Calculated properties

1. beta-quartz O2Si, (10-10)-plane biaxial strain: -1.2%: PBEsol computed band gap 5.51 eV [measured: unstrained O2Si (phase not stated): band gap = 9.0 eV (indirect)]
2. Li6Ti2CrF18 (space group P-3m1): PBE+U volume 11.1 Å³/atom
3. ordered Ba0.5Sr0.5Zr0.5Ti0.5O3 (space group Pmm2), (001)-plane biaxial strain: +4.5%, cell clamped out of plane: PBEsol electron effective mass 0.81 m_e
4. Au2Ge2Se5 (space group P-3m1): r2SCAN (remark: doubtful) density of states within about 0.2 eV of the Fermi level 0.455 states/eV per atom